PET-OMat-S (machine-learned potential) gives rhombohedral BaMoF6 in R-3, No. 148 (+3.38% shear strain between [11-20] and [0001]) a total energy per atom referenced to zero strain of 2.126 meV atom⁻¹ and a stress in shear of 0.864 GPa.